Computed values

| Crystal | Space group | System | expt. | Functional | Remark | Result |
|---|---|---|---|---|---|---|
| trigonal C<sub>4</sub>K<sub>3</sub>Pt<sub>2</sub>Rb | P-3m1 | - | - | r²SCAN+rVV10 | - | bulk modulus K 45 GPa |
| TlAu2(CN)3 | Cm | - | - | r²SCAN | - | ρ<sub>calc</sub> 6.32 g/cm³; atomization energy per atom 4.81 eV per atom |
| half-Heusler CaLiP | F-43m | - | - | r²SCANh | - | volume per atom 22.8 Å³/atom |
| rhombohedral KH<sub>3</sub>C<sub>2</sub>O<sub>6</sub> | R-3 | - | - | DD-r²SCANH | - | DD-r²SCANH E<sub>g</sub>(min. direct) − E<sub>g</sub>(fundamental) 0.01 eV |
| trigonal BaMgP<sub>2</sub>Zn | P-3m1 | - | - | r²SCAN | - | volume per atom 23.6 Å³/atom |
| trigonal Cu<sub>3</sub>F<sub>6</sub>Fe | P-31m | - | - | r²SCAN+U | - | net spin moment 0.00 μB/atom |
| monoclinic LiRhTe<sub>4</sub> | P2<sub>1</sub>/c | - | - | r²SCAN | - | bulk modulus K 52 GPa |
| CrB-type CoY | - | - | CoY (amorphous): saturation moment per atom 0.3 μB (film, 4.2 K) | r²SCAN | - | largest site-resolved magnetic moment 1.49 μB; magnetic polarization J 0.00 T; magnitude of the spin polarisation of the Fermi-level density of states 0.0 %; energy of the lowest non-ferromagnetic order relative to the ferromagnetic state -67 meV per magnetic atom |
| monoclinic Ga<sub>2</sub>LiMnO<sub>5</sub> | C2/m | double counting: following, kelvin: 600 | - | PBEsol+DMFT at 600 K, paramagnetic | - | paramagnetic DFT+DMFT gap 2.5 eV; largest PM-state long-lived site magnetic moment along one axis calculated with DMFT 3.9 μB; maximum root-mean-square z component of the instantaneous local moment in DMFT 3.99 μB |
| monoclinic Cl<sub>4</sub>NiPd | P2<sub>1</sub>/m | - | - | r²SCAN+U+rVV10 | - | E<sub>form</sub> -0.76 eV per atom |
| monoclinic Cs<sub>2</sub>CuHg<sub>2</sub>O<sub>4</sub> | P2<sub>1</sub>/m | - | - | r²SCAN+rVV10 | the magnetic order is undecided | largest site-resolved magnetic moment 0.07 μB; magnetic polarization J 0.01 T; magnitude of the spin polarisation of the Fermi-level density of states 5 %; energy of the lowest non-ferromagnetic order relative to the ferromagnetic state 3.5 meV per magnetic atom |
| rhombohedral FeInO<sub>3</sub> | R3m | - | - | r²SCAN+U+rVV10 | - | E<sub>form</sub> -1.80 eV per atom |
| orthorhombic AgLi<sub>3</sub>O<sub>2</sub> | Ibam | - | - | r²SCAN | - | computed minimum vertical gap between the valence and conduction bands 2.35 eV |
| rhombohedral B<sub>2</sub>Co<sub>3</sub>W | R-3m | - | - | r²SCAN | - | ρ<sub>calc</sub> 11.33 g/cm³; E<sub>compound</sub> − E<sub>competing</sub> phases 107 meV/atom; atomization energy per atom 5.93 eV per atom; density of states at the Fermi level 0.44 per eV per atom |
| orthorhombic Cs<sub>2</sub>CuP | Cmcm | - | - | PBE | - | volume per atom 34.1 Å³/atom |
| HfVFe2 | Fm-3m | - | - | PBEsol | - | largest site-resolved magnetic moment 0.70 μB; magnetic polarization J 0.20 T; magnitude of the spin polarisation of the Fermi-level density of states 61 %; energy of the lowest non-ferromagnetic order relative to the ferromagnetic state 6 meV per magnetic atom |
| Rb2LiVF6 | Fm-3m | - | - | r²SCAN+U | the magnetic order is undecided | net spin moment 0.20 μB/atom |
| monoclinic AuCs<sub>4</sub>Sn<sub>3</sub>Tl | Cc | - | - | PBE | - | E<sub>form</sub> -0.32 eV per atom |
| MgMn2F6 | C2/m | - | - | PBE | - | volume per atom 12.8 Å³/atom |
| RbKTe | P63/mmc | - | - | r²SCAN | - | E<sub>form</sub> -1.21 eV per atom |
| Li2MgSiSe4 | Pc | - | - | r²SCAN+rVV10 | - | volume per atom 23.5 Å³/atom |
| tetragonal Ag<sub>2</sub>HgI<sub>4</sub> | - | - | - | PBE | - | E<sub>form</sub> -0.30 eV per atom |
| LiAu2Sn | P63/mmc | - | - | r²SCAN | - | G 25 GPa; Young's modulus E 67 GPa |
| tetragonal Ir<sub>3</sub>MnSi | P4/nmm | - | - | PBE | - | volume per atom 14.3 Å³/atom |